Task: estimate the r2SCAN meta-GGA result for the bcc Mo Σ5 (210)[001] symmetrical tilt grain boundary containing B (solute coverage of 1.13 nm⁻²) (remark: this method missed its lab check).
Answer: lowest segregation energy E_seg,min with respect to the most stable solute site in bulk Mo (negative if bound) -3.21 eV